CrCs2O4 (Pnma); r2SCAN; one-dimensional r.m.s. amplitude of vibration of cesium atoms at 0 K: 0.049 Å; one-dimensional r.m.s. amplitude of vibration of chromium atoms at 0 K: 0.046 Å; one-dimensional r.m.s. amplitude of vibration of oxygen atoms at 0 K: 0.076 Å